zinc titanium nitride (ZnTiN2) (space group I-42d, #122), C atom occupying a N lattice site, 1 out of 16
functional: vdW-DF2
net spin moment of the cell: 1 μB
largest spin moment on one atom: 0.507 μB